First-principles data

Compound & Space group & Theory & net spin moment [Bohr magnetons per atom] \\
\hline
MnPdO4 & Cmmm & r2SCAN & 0.00 \\